Simulation summary

Al2AsP (space group P4/mmm, No. 123) by PET-OMat-S (machine-learned potential) => polycrystalline shear modulus in the Voigt-Reuss-Hill approximation 45.64 GPa, E_VRH 118.3 GPa, AlAs–AlP mixing energy (Fm-3m endmembers as reference) 18.54 meV/atom, νH 0.296, longitudinal sound speed in the polycrystalline material 6.448 km/s, aggregate shear-wave velocity VS 3.471 km/s
TeSe11 (space group C2, No. 5) by PET-OMat-S+D3(BJ) (machine-learned potential) => polycrystalline shear modulus in the Voigt-Reuss-Hill approximation 14.72 GPa, E_VRH 37.12 GPa, highest phonon frequency at q = 0 for the cell used in the calculation 220.8 1/cm, enthalpy of mixing ΔH_mix with respect to pure P3121 tellurium and P3121 selenium -0.086 meV/atom, νH 0.261, longitudinal sound speed in the polycrystalline material 2.913 km/s
MgCd2Se2S (space group P2_1, No. 4) by MACE-MPA-0 (machine-learned potential) => polycrystalline shear modulus in the Voigt-Reuss-Hill approximation 15.17 GPa, E_VRH 40.86 GPa, highest phonon frequency at q = 0 for the cell used in the calculation 300.4 1/cm, Cd3Se2S–Mg3Se2S mixing energy (Cmc21 endmembers as reference) 5.858 meV/atom, νH 0.346, longitudinal sound speed in the polycrystalline material 3.844 km/s
PtIrPd2Ge2Si2 (space group Pm, No. 6) by MACE-MPA-0 (machine-learned potential) => polycrystalline shear modulus in the Voigt-Reuss-Hill approximation 57.85 GPa, E_VRH 153.9 GPa, highest phonon frequency at q = 0 for the cell used in the calculation 330.4 1/cm, PtPd3Ge2Si2–PtIr3Ge2Si2 mixing energy (Pm endmembers as reference) -1.143 meV/atom, νH 0.330, longitudinal sound speed in the polycrystalline material 4.627 km/s
AgCu6 (space group C2/m, No. 12) by PET-OMAD-S (machine-learned potential) => polycrystalline shear modulus in the Voigt-Reuss-Hill approximation 44.01 GPa, E_VRH 120.1 GPa, νH 0.364, longitudinal sound speed in the polycrystalline material 4.636 km/s, aggregate shear-wave velocity VS 2.144 km/s, ΘD (elastic) 313.0 K
Fe3NiAs2 (space group Pmn21) by MACE-MPA-0 (machine-learned potential) => polycrystalline shear modulus in the Voigt-Reuss-Hill approximation 37.61 GPa, E_VRH 102.8 GPa, highest phonon frequency at q = 0 for the cell used in the calculation 273.6 1/cm, νH 0.367, longitudinal sound speed in the polycrystalline material 4.668 km/s, aggregate shear-wave velocity VS 2.142 km/s
Cd2HgZn3Se3Te3 (space group P31m, No. 157) by Stillinger-Weber (force field) => polycrystalline shear modulus in the Voigt-Reuss-Hill approximation 22.61 GPa, E_VRH 59.73 GPa, highest phonon frequency at q = 0 for the cell used in the calculation 302.9 1/cm, HgZnSeTe–CdZnSeTe mixing energy (P3m1 endmembers as reference) 0.151 meV/atom, νH 0.321, longitudinal sound speed in the polycrystalline material 3.725 km/s
MgLaTl (space group P-62m, No. 189) by PET-OMat-S (machine-learned potential) => polycrystalline shear modulus in the Voigt-Reuss-Hill approximation 28.55 GPa, E_VRH 70.59 GPa, C11 72.28 GPa, C12 28.44 GPa, C13 29.68 GPa, C33 82.20 GPa
InGa2Al2Sb5 (space group Imm2) by PET-OMAD-S+D3(BJ) (machine-learned potential) => polycrystalline shear modulus in the Voigt-Reuss-Hill approximation 25.31 GPa, E_VRH 65.37 GPa
SnSiGe2 (space group Cm) by PET-OMAD-S (machine-learned potential) => polycrystalline shear modulus in the Voigt-Reuss-Hill approximation 31.37 GPa, E_VRH 80.36 GPa, νH 0.281, empirical-model Hv 4.737 GPa, longitudinal sound speed in the polycrystalline material 4.566 km/s, aggregate shear-wave velocity VS 2.521 km/s
Mn3Co3As2P (space group P-6, No. 174) by MACE-MPA-0 (machine-learned potential) => polycrystalline shear modulus in the Voigt-Reuss-Hill approximation 64.49 GPa, E_VRH 167.4 GPa, highest phonon frequency at q = 0 for the cell used in the calculation 373.6 1/cm, MnCoP–MnCoAs mixing energy (P-62m endmembers as reference) 8.859 meV/atom
Ca4Sb2Se (space group P-6m2, No. 187) by GGA-PBEsol => polycrystalline shear modulus in the Voigt-Reuss-Hill approximation 11.21 GPa, E_VRH 30.41 GPa, C11 53.25 GPa, C12 35.46 GPa
GdCoNi4 (space group Cmmm) by MACE-MPA-0 (machine-learned potential) => polycrystalline shear modulus in the Voigt-Reuss-Hill approximation 67.86 GPa, E_VRH 176.8 GPa, highest phonon frequency at q = 0 for the cell used in the calculation 285.6 1/cm, GdNi5–GdCo5 mixing energy (P6/mmm endmembers as reference) 16.44 meV/atom, νH 0.303, longitudinal sound speed in the polycrystalline material 5.154 km/s
Sn2GeSi (space group P3m1) by GFN1-xTB (tight binding) => polycrystalline shear modulus in the Voigt-Reuss-Hill approximation 16.12 GPa, E_VRH 44.13 GPa, C11 72.13 GPa, C12 48.11 GPa, C13 39.83 GPa, C33 111.5 GPa
B4As3N (space group P-43m, No. 215) by PET-OMAD-S+D3(BJ) (machine-learned potential) => polycrystalline shear modulus in the Voigt-Reuss-Hill approximation 133.7 GPa, E_VRH 321.5 GPa, BAs–BN mixing energy (F-43m endmembers as reference) 422.8 meV/atom, νH 0.202, empirical-model Hv 20.20 GPa, longitudinal sound speed in the polycrystalline material 8.288 km/s
HfW2TiO8 (space group Cmmm, No. 65) by PET-MAD-S 1.6 (machine-learned potential) => polycrystalline shear modulus in the Voigt-Reuss-Hill approximation 100.3 GPa, E_VRH 264.9 GPa, νH 0.321, longitudinal sound speed in the polycrystalline material 6.565 km/s, aggregate shear-wave velocity VS 3.372 km/s, ΘD (elastic) 500.6 K
Cs4RbCa2As3 (space group I4/mmm, No. 139) by GGA-PBE => polycrystalline shear modulus in the Voigt-Reuss-Hill approximation 10.03 GPa, E_VRH 25.18 GPa, C11 31.67 GPa, C12 14.04 GPa, C13 8.19 GPa, C33 30.62 GPa
Ti2PtNiSi4 (space group Pm, No. 6) by SevenNet-0 (machine-learned potential) => polycrystalline shear modulus in the Voigt-Reuss-Hill approximation 42.47 GPa, E_VRH 116.4 GPa
InSbSe3 (space group R3m, No. 160) by PBE+D3(BJ) => polycrystalline shear modulus in the Voigt-Reuss-Hill approximation 17.50 GPa, E_VRH 45.63 GPa, C11 84.35 GPa, C12 36.03 GPa, C13 23.49 GPa
TaW2C3 (space group P-6m2, No. 187) by PET-OMat-S (machine-learned potential) => polycrystalline shear modulus in the Voigt-Reuss-Hill approximation 220.6 GPa, E_VRH 545.0 GPa, C11 615.0 GPa, C12 184.6 GPa, C13 181.6 GPa, C33 774.3 GPa
Co2Ta3Nb3S12 (space group P321, No. 150) by PET-OMat-S (machine-learned potential) => polycrystalline shear modulus in the Voigt-Reuss-Hill approximation 63.64 GPa, E_VRH 150.7 GPa, highest phonon frequency at q = 0 for the cell used in the calculation 394.7 1/cm, CoTa3S6–CoNb3S6 mixing energy (P6322 endmembers as reference) -1.493 meV/atom
Ni2CuAu5 (space group P2/m, No. 10) by PET-OMat-S (machine-learned potential) => polycrystalline shear modulus in the Voigt-Reuss-Hill approximation 29.61 GPa, E_VRH 83.26 GPa, highest phonon frequency at q = 0 for the cell used in the calculation 230.8 1/cm, NiCu3–NiAu3 mixing energy (R-3m endmembers as reference) 11.57 meV/atom, νH 0.406, longitudinal sound speed in the polycrystalline material 3.464 km/s
CoCu (space group Pmmn) by PET-OMat-S (machine-learned potential) => polycrystalline shear modulus in the Voigt-Reuss-Hill approximation 67.75 GPa, E_VRH 178.9 GPa, νH 0.320, longitudinal sound speed in the polycrystalline material 5.345 km/s, aggregate shear-wave velocity VS 2.748 km/s, ΘD (elastic) 407.9 K
chalcopyrite silver gallium telluride by r²SCAN => polycrystalline shear modulus in the Voigt-Reuss-Hill approximation 18.13 GPa, E_VRH 48.14 GPa, C11 63.13 GPa, C12 37.99 GPa, C13 39.39 GPa, C33 58.91 GPa
Mg4Cu3AuSn4 (space group P-43m) by PET-MAD-S 1.6 (machine-learned potential) => polycrystalline shear modulus in the Voigt-Reuss-Hill approximation 39.84 GPa, E_VRH 100.1 GPa, highest phonon frequency at q = 0 for the cell used in the calculation 264.3 1/cm, MgCuSn–MgAuSn mixing energy (F-43m endmembers as reference) 1.513 meV/atom, νH 0.257, longitudinal sound speed in the polycrystalline material 4.320 km/s
Fe6CoPtPd2Ni2 (space group Cm, No. 8) by PET-OMat-S (machine-learned potential) => polycrystalline shear modulus in the Voigt-Reuss-Hill approximation 73.12 GPa, E_VRH 189.4 GPa, highest phonon frequency at q = 0 for the cell used in the calculation 270.9 1/cm, Fe3PtPdNi–Fe3CoPdNi mixing energy (Amm2 endmembers as reference) 3.991 meV/atom, νH 0.295, longitudinal sound speed in the polycrystalline material 4.993 km/s
Sc5Al3N8 (space group Cmm2, No. 35) by PET-MAD-S 1.6+D3(BJ) (machine-learned potential) => polycrystalline shear modulus in the Voigt-Reuss-Hill approximation 177.1 GPa, E_VRH 419.1 GPa, νH 0.183, longitudinal sound speed in the polycrystalline material 10.30 km/s, aggregate shear-wave velocity VS 6.415 km/s, ΘD (elastic) 974.6 K
Mn3FeRu2As3 (space group Amm2, No. 38) by SevenNet-l3i5 (machine-learned potential) => polycrystalline shear modulus in the Voigt-Reuss-Hill approximation 47.98 GPa, E_VRH 131.9 GPa, highest phonon frequency at q = 0 for the cell used in the calculation 321.8 1/cm
Al3As2P (space group Cmc21) by PET-OMat-S (machine-learned potential) => polycrystalline shear modulus in the Voigt-Reuss-Hill approximation 42.17 GPa, E_VRH 105.7 GPa, highest phonon frequency at q = 0 for the cell used in the calculation 414.7 1/cm, AlP–AlAs mixing energy (P63mc endmembers as reference) 1.163 meV/atom
Ir3Ni2 (space group C2/m, No. 12) by SevenNet-l3i5 (machine-learned potential) => polycrystalline shear modulus in the Voigt-Reuss-Hill approximation 95.49 GPa, E_VRH 254.7 GPa
Cu2NiSn (space group Cmcm, No. 63) by MACE-MPA-0 (machine-learned potential) => polycrystalline shear modulus in the Voigt-Reuss-Hill approximation 43.63 GPa, E_VRH 117.1 GPa, νH 0.342, longitudinal sound speed in the polycrystalline material 4.460 km/s, aggregate shear-wave velocity VS 2.186 km/s, ΘD (elastic) 304.4 K
Sn3SiGe4 (space group P-43m) by r²SCAN => polycrystalline shear modulus in the Voigt-Reuss-Hill approximation 40.61 GPa, E_VRH 99.37 GPa, SiGe–SnGe mixing energy (F-43m endmembers as reference) 33.38 meV/atom, νH 0.224, empirical-model Hv 6.131 GPa, longitudinal sound speed in the polycrystalline material 4.662 km/s